Simulation summary

ScZn4Ga (P6/mmm, no. 191)
functional: DFT (r2SCAN)
unscreened free-electron (Drude) plasma energy: 6.48 eV
minimum unscreened ħω_p over polarizations: 5.95 eV
lowest volume plasmon energy Ep: 13.49 eV
−ε′/ε″ (633 nm): 0.44
opaque-surface solar absorptance α_sol: 32 %
fraction of daylight transmitted by a 10-nm-thick film: 20 %